Task: estimate the HSE06 result for C on N's site next to Si on Al's site in wurtzite AlN (P63mc) (charge +1, spin 1/2, about Cs symmetry, nucleus: Al with 3 N at 1.86 to 1.87 Å and 1 C at 2.11 Å, 2.11 Å from the atom with the most spin) (remark: the isotropic part lacks core polarization).
Answer: smallest-magnitude principal value of the ²⁷Al hyperfine tensor 1.64 MHz, ²⁷Al principal hyperfine constant A_ii (middle in magnitude) 2.15 MHz and aluminum-27 A-tensor principal value with the largest magnitude 49.1 MHz

Q: What does HSE06 give for a Hf dopant on an Al site adjacent to a Zr dopant on an Al site in α-aluminum oxide (R-3c, no. 167) (charge -1, spin 1/2, about C1 symmetry, nucleus: Al with 6 O at 1.82 to 1.99 Å, 3.5 Å from the atom with the most spin) (remark: the isotropic part lacks core polarization)?
A: The smallest-magnitude principal value of the ²⁷Al hyperfine tensor is 22.6 MHz, the ²⁷Al principal hyperfine constant A_ii (middle in magnitude) is 22.9 MHz and the aluminum-27 A-tensor principal value with the largest magnitude is 24.0 MHz.

Task: estimate the HSE06 result for an Al dopant on a Si site adjacent to a H interstitial in hafnon (hafnium orthosilicate) (charge +1, spin 1/2, about C1 symmetry, nucleus: Al with 4 O at 1.68 to 1.81 Å, part of the defect, 1.81 Å from the atom with the most spin) (remark: the isotropic part lacks core polarization).
Answer: smallest-magnitude principal value of the ²⁷Al hyperfine tensor -17.8 MHz, ²⁷Al principal hyperfine constant A_ii (middle in magnitude) -21.8 MHz and aluminum-27 A-tensor principal value with the largest magnitude -22.6 MHz

Task: estimate the HSE06 result for an Al dopant on a Si site adjacent to an O antisite on the N site in sinoite (disilicon dinitride oxide) (charge +1, spin 1/2, about C1 symmetry, nucleus: Al with 2 O at 1.67 to 1.85 Å and 2 N at 1.78 to 1.90 Å, part of the defect, 1.9 Å from the atom with the most spin) (remark: the isotropic part lacks core polarization).
Answer: smallest-magnitude principal value of the ²⁷Al hyperfine tensor -25.2 MHz, ²⁷Al principal hyperfine constant A_ii (middle in magnitude) -27.0 MHz and aluminum-27 A-tensor principal value with the largest magnitude -27.8 MHz